First-principles data

* Pb5CdSe3Te3 in P1, Sb substituting for Te (next to 1 Cd and 5 Pb), 1 in 6: vdW-DF2 calculated widest gap near the Fermi level 0.464 eV, calculated gap between filled and empty levels 0.000 eV
* BeZnTe2 in P3m1, no. 156: HSE calculated widest gap near the Fermi level 2.525 eV, calculated gap between filled and empty levels 2.525 eV